We ran r2SCAN on an O atom (bonded to 2 Ga; to 2 Ga and 1 Zn without the defect; 2.41 Å from the defect) at an O vacancy holding one H (charge -1; as H on metal; the missing O was bonded to 1 In, 2 Ga and 1 Zn; nearest metals Ga at 1.9 Å, Ga at 2.2 Å, In at 2.3 Å, Ga at 2.9 Å and Zn at 3.0 Å) in amorphous InGaZnO4 of low density (4.75 g/cm³) (remark: such values missed their lab check; a learned potential made the glass; metals trap two of the electrons, and in HSE06 such forms are almost never as stable as charge +1) and found that its electric quadrupole coupling constant C_Q of the O-17 nucleus is -5.60 MHz and its electric field gradient asymmetry parameter is 0.45.